Computed values

the Fe-Pt compound FePt4 [I4/m, tetragonal] was studied in PBEsol+SOC, where its electronic DOS in a window of about ±0.2 eV centered on the Fermi energy equals 1.227 states/eV per atom, its maximum atom-resolved spin moment equals 3.072 Bohr magnetons and its highest atom-resolved orbital moment m_L in absolute value equals 0.038 Bohr magnetons.

Within PBEsol, Ag2In [Cmcm] is found to have an electronic DOS in a window of about ±0.2 eV centered on the Fermi energy of 0.271 states/eV per atom, a Drude plasma energy ħω_p averaged over directions of 7.870 eV and a direction-averaged ρλ of 10.10 10⁻¹⁶ Ω m².

the V-Mn-Al compound VMnAl [I4mm, tetragonal] was studied in WC, where its electronic DOS in a window of about ±0.2 eV centered on the Fermi energy equals 0.945 states/eV per atom and its avg. Fermi velocity v_F equals 2.243 10⁵ m/s.

the Hf-Ni-Bi compound HfNiBi [F-43m, cubic] was studied in r2SCAN, where its electronic DOS in a window of about ±0.2 eV centered on the Fermi energy equals 0.568 states/eV per atom and its avg. Fermi velocity v_F equals 5.131 10⁵ m/s.

CsAgAsCl6 [C2, monoclinic] (+1% uniaxial strain along [001]) was studied in HSE06 (remark: doubtful: the average over energy may be far from the value at the Fermi level itself, and can even change the other way), where its electronic DOS in a window of about ±0.2 eV centered on the Fermi energy equals 0.493 states/eV per atom.

inverse perovskite La3InO was studied in HSE06, where its electronic DOS in a window of about ±0.2 eV centered on the Fermi energy equals 0.345 states/eV per atom.

Within MS-B86bl, the lanthanum copper arsenide LaCuAs [P-6m2, hexagonal] is found to have an electronic DOS in a window of about ±0.2 eV centered on the Fermi energy of 0.779 states/eV per atom and an avg. Fermi velocity v_F of 2.997 10⁵ m/s.

the Ta-Nb-Au compound TaNbAu2 [P4/mmm, tetragonal] (on the lattice of TaNbPd2) was studied in LDA, where its electronic DOS in a window of about ±0.2 eV centered on the Fermi energy equals 0.744 states/eV per atom.

Within LDA, W3Mo [Cmmm] is found to have an electronic DOS in a window of about ±0.2 eV centered on the Fermi energy of 0.513 states/eV per atom.

η-Ti3N2 was studied in HSE06, where its electronic DOS in a window of about ±0.2 eV centered on the Fermi energy equals 0.260 states/eV per atom, its VRH shear modulus G equals 159.2 GPa, its aggregate Young's modulus Y (VRH) equals 389.7 GPa, its single-crystal elastic constant C11 equals 471.7 GPa, its single-crystal elastic constant C12 equals 97.03 GPa and its single-crystal elastic constant C13 equals 126.2 GPa.

Y2Zr3Zn2 [R3m] (on the lattice of La2Zr3Zn2) was studied in r2SCAN (remark: doubtful: the average over energy may be far from the value at the Fermi level itself, and can even change the other way), where its electronic DOS in a window of about ±0.2 eV centered on the Fermi energy equals 0.634 states/eV per atom.

ZnLaScCd [F-43m] was studied in TASK, where its electronic DOS in a window of about ±0.2 eV centered on the Fermi energy equals 0.883 states/eV per atom and its avg. Fermi velocity v_F equals 3.572 10⁵ m/s.

Within PBEsol+SOC, VRh2Pt [P4/mmm] (remark: doubtful: the average over energy may be far from the value at the Fermi level itself, and can even change the other way) is found to have an electronic DOS in a window of about ±0.2 eV centered on the Fermi energy of 1.059 states/eV per atom.

Experimentally, unstrained FeGe2 (I4/mcm) has an ordered moment of 1 μB (for Fe, 4.2 K, approximate). Within PBEsol+SOC, CuAl2-type FeGe2 (-2.4% uniaxial strain along [001]) is found to have an electronic DOS in a window of about ±0.2 eV centered on the Fermi energy of 0.466 states/eV per atom, a maximum atom-resolved spin moment of 1.326 Bohr magnetons and a highest atom-resolved orbital moment m_L in absolute value of 0.022 Bohr magnetons.

Mg4AuCu [I422] was studied in AM05, where its electronic DOS in a window of about ±0.2 eV centered on the Fermi energy equals 0.345 states/eV per atom.

Within BEEF-vdW, In2Al2GaN4As [Imm2, orthorhombic] is found to have an electronic DOS in a window of about ±0.2 eV centered on the Fermi energy of 0.052 states/eV per atom.

LaTiPt2Ge2 [P-3m1] was studied in LDA, where its electronic DOS in a window of about ±0.2 eV centered on the Fermi energy equals 0.644 states/eV per atom.

the Ta-Ru-Ir-Co compound TaRuIrCo [Pmmm, orthorhombic] was studied in LAK, where its electronic DOS in a window of about ±0.2 eV centered on the Fermi energy equals 0.740 states/eV per atom and its avg. Fermi velocity v_F equals 4.079 10⁵ m/s.

Within HSE06, Ni8Sn [I4/mmm] (+3% biaxial strain in the (001) plane) (remark: doubtful: the cell isn't fully relaxed) is found to have an electronic DOS in a window of about ±0.2 eV centered on the Fermi energy of 0.301 states/eV per atom, a DOS spin polarization near E_F of -16.45 %, a maximum atom-resolved spin moment of 0.858 Bohr magnetons, an energy difference ΔE with respect to the unstrained lattice of 7.066 meV atom⁻¹ and a mean in-plane stress σ_∥ (positive = tensile) of 0.813 GPa.

Within WC, PbSi3C6 [Cm, monoclinic] (at 10 GPa) is found to have an electronic DOS in a window of about ±0.2 eV centered on the Fermi energy of 0.172 states/eV per atom.

the Mo-Ir compound MoIr [P4/mmm, tetragonal] was studied in HSE06, where its electronic DOS in a window of about ±0.2 eV centered on the Fermi energy equals 0.359 states/eV per atom and its avg. Fermi velocity v_F equals 9.724 10⁵ m/s.

Within r2SCAN+SOC, ScTi3Ag4 [I4mm] (on the lattice of Zr3ScAg4) is found to have an electronic DOS in a window of about ±0.2 eV centered on the Fermi energy of 0.761 states/eV per atom.

Within r2SCAN+SOC, Ti5VNiPd [Pmm2] is found to have an electronic DOS in a window of about ±0.2 eV centered on the Fermi energy of 1.034 states/eV per atom.

the iron tin germanide Fe6SnGe [P4/mmm, tetragonal] was studied in r2SCAN, where its electronic DOS in a window of about ±0.2 eV centered on the Fermi energy equals 0.397 states/eV per atom, its DOS spin polarization near E_F equals -8.07 % and its maximum atom-resolved spin moment equals 2.789 Bohr magnetons.